Calculated properties

Formula  Symmetry  System  Functional  Result
Sc3Ag2Zn  P4/mmm  -  DFT (r2SCAN)  DOS at the Fermi level 0.69 per eV per atom
Mg14ZnCoO16  P4/mmm  -  r2SCAN+U  occupation n_3d per Zn atom 9.9; normalized first moment of the occupied Zn 3d projected density of states about the VBM -4.79 eV; occupation n_3d per Co atom 7.2; normalized first moment of the occupied Co 3d projected density of states about the VBM -2.38 eV; occupation n_2p per O atom 5.5; normalized first moment of the occupied O 2p projected density of states about the VBM -2.73 eV
Ca3MgBr6Cl2  C2/m  -  r2SCAN+rVV10  mh at 10° to the (001) plane normal 1.1 m₀; mh* (∥ b) 3.5 m₀; valence-band hole effective mass at an angle of 10° to a 7.6 m₀
Al16Co3Hf4  #123  -  DFT (r2SCAN)  ε′(633 nm) 0.11; imaginary dielectric function ε2(633 nm) 23
Al4Pr3Si6  #164  -  DFT (r2SCAN)  400–700 nm absorption cross section per volume of a sphere in water in the small-particle limit 12 μm²/μm³; 700–1350 nm absorption cross section per volume of a sphere in water in the small-particle limit 6.5 μm²/μm³
CrTa2  #139  -  DFT (r2SCAN)  G 71.7 GPa; Young's modulus of elasticity 193 GPa; Poisson's ratio ν 0.35; D_calc 14.4 g cm⁻³; hydrostatic bulk modulus 210 GPa; elastic anisotropy (universal index) 0.54
Se2S  #1  -  r2SCAN+rVV10 shifted to the HSE06 gap  calculated E_onset − Eg 0.12 eV; threshold energy for direct absorption of 10 per micrometer 2.66 eV; direct absorption coefficient at 589 nm 0.00 per μm; ideal solar cell efficiency for a 0.5 μm thick absorber with direct absorption only 18.2 %
Li4MgPt2In  P-4m2  -  DFT (r2SCAN)  E_f -0.58 eV per atom
silver antimony diselenide  #8  121Sb Mössbauer spectroscopy  r2SCAN+rVV10  Sb Mössbauer isomer shift with respect to InSb -4.90 mm/s; Mössbauer quadrupole coupling of antimony 7.08 mm/s; EFG Vzz (Sb) -16.2 ×10²¹ V/m²; EFG asymmetry parameter η at the Sb site 0.06
TiPd4Al  C2/m  -  DFT (r2SCAN)  interband contribution to ε2 at 3 eV 17; interband contribution to ε2 at 5 eV 6.9
Mg3RhPd  Cmcm  -  DFT (r2SCAN)  ωp 4.99 eV; RMS Fermi velocity 7.99 ×10⁵ m/s; resistivity–mean free path product (ρλ) 17.2 ×10⁻¹⁶ Ω m²; smallest intraband plasma frequency 4.78 eV; maximum plasma frequency 5.27 eV; ρλ product along the best axis 16.9 ×10⁻¹⁶ Ω m²
PdLiCl4  #2  -  r2SCAN+rVV10  me* 3.30 m₀